First-principles data

At the DFT-r2SCAN level, the Ba-Zn-In compound Ba6ZnIn5 (Cmmm, No. 65) shows an interband ε2 at 3 eV of 3.6 and an interband ε2 at 5 eV of 3.4.
At the DFT-r2SCAN level, the Mn-Ni-Pt-Al compound MnNiPtAl (F-43m, No. 216) shows an interband ε2 at 3 eV of 8.9 and an interband ε2 at 5 eV of 6.6.
At the DFT-r2SCAN level, the Ag-In-Sn compound AgIn3Sn2 (Cmmm, No. 65) shows an interband ε2 at 0.5 eV of 129, an interband ε2 at 0.75 eV of 113, an interband ε2 at 1 eV of 73, an interband ε2 at 1.25 eV of 53, an interband ε2 at 1.5 eV of 46 and an interband ε2 at 2 eV of 21.
At the DFT-r2SCAN level, the Ba-Cu-Ga compound BaCu2Ga (R-3m, No. 166) shows an interband ε2 at 0.5 eV of 28, an interband ε2 at 0.75 eV of 23, an interband ε2 at 1 eV of 20, an interband ε2 at 1.25 eV of 13, an interband ε2 at 1.5 eV of 10 and an interband ε2 at 2 eV of 12.
At the DFT-r2SCAN level, Sr2Rh3Ge (R-3m) shows an interband ε2 at 3 eV of 8.5 and an interband ε2 at 5 eV of 6.5.
According to DFT-r2SCAN, the calcium rhodium gold nitride Ca2RhAuN (P4/mmm, No. 123) has an interband ε2 at 3 eV of 5.8 and an interband ε2 at 5 eV of 3.9.
At the DFT-r2SCAN level, Pd6Sb2Se (P-62m, No. 189) shows an interband ε2 at 0.5 eV of 94, an interband ε2 at 0.75 eV of 47, an interband ε2 at 1 eV of 31, an interband ε2 at 1.25 eV of 20, an interband ε2 at 1.5 eV of 19 and an interband ε2 at 2 eV of 17.
According to DFT-r2SCAN, the Hf-Pd-In compound Hf4Pd15In (P4/mmm, No. 123) has an interband ε2 at 0.5 eV of 25, an interband ε2 at 0.75 eV of 11, an interband ε2 at 1 eV of 11, an interband ε2 at 1.25 eV of 18, an interband ε2 at 1.5 eV of 20 and an interband ε2 at 2 eV of 34.